DFT results

WIr7 (space group Fm-3m) by DFT-HSE06 → lowest zone-center optical phonon frequency (negative if imaginary) 98.63 cm^-1
Sn2O3 (tin sesquioxide) (space group #12), -2% biaxial strain in the (001) plane by HSE06+D3(BJ) → computed E_gap 1.82 eV
Al4As3Sb (space group #38) by DFT-PBEsol → enthalpy of formation -0.32 eV per atom
Li4Cu (space group I4/mmm) by AM05 → mean atomic volume 16.3 A^3/atom
AgRu7 (space group #123) by DFT-PBEsol → lowest zone-center optical phonon frequency (negative if imaginary) 73.46 cm^-1
Ru4Ni2Al5Ga (space group #139) by PET-OMat-S (machine-learned potential) → transverse wave speed cT in a polycrystalline solid 3.513 km/s, Debye temperature derived from elastic moduli 493.3 K
InGa3AlAs2Sb3 (space group #8), at 3 GPa by PET-MAD-S 1.6 (machine-learned potential) (remark: without LO-TO splitting) → highest optical phonon frequency at Γ 348 cm^-1
Sn2Ge2SSe3 (space group #6) by rVV10 → hole effective mass (harmonic mean over directions) 0.398 m_e, modulus of rigidity (Hill average) 15.80 GPa, Young's modulus E in the Hill approximation 40.17 GPa, ν_VRH 0.271
Ti4TaV3Mn2 (space group #38) by DFT-PBEsol (remark: without LO-TO splitting) → highest optical phonon frequency at Γ 309 cm^-1
Lu3AuO6 (space group #2) by HSE12 (remark: doubtful) → hole effective mass (harmonic mean over directions) 1.659 m_e
SrCaO4 (space group #5) by DFT-r2SCAN → a-axis lattice constant 7.007 Å, b-axis lattice constant 3.729 Å, c-axis lattice parameter 7.229 Å, mass per unit volume 3.831 g cm⁻³, mean NN distance 1.809 Å, conventional unit cell angle β 118.4 deg
CdLaYAl (space group #216) by MS1 → mean atomic volume 27.0 A^3/atom
Ti2PtSi2 (space group P4/mbm) by BLYP → mean density of states in a window of roughly ±0.2 eV centred on EF 0.694 states/eV per atom
Sr2GaAuN (space group #123) by DFT-r2SCAN → enthalpy of formation -0.56 eV per atom
Ti3TaGe2 (space group P-3m1) by PET-MAD-S 1.6 (machine-learned potential) → C44 52.94 GPa, ν_VRH 0.304, isotropic aggregate VP 5.225 km/s, transverse wave speed cT in a polycrystalline solid 2.773 km/s, Debye temperature derived from elastic moduli 367.3 K
AlB2-type magnesium diboride (space group #191) by HSE12s → mean density of states in a window of roughly ±0.4 eV centred on EF 0.191 states/eV per atom